Gd2SnAt2 (P-3m1); r2SCAN+rVV10; ΔHf: -1.13 eV/atom
C4H10Al3FNO13P3 (P-1); r2SCAN+rVV10; ΔHf: -1.71 eV/atom
C6H12Cl2CuN4O4 (P2_1/c); r2SCAN+rVV10; ΔHf: -0.57 eV/atom
FeNi14Rh (Amm2); DFT (r2SCAN); ΔHf: 0.00 eV/atom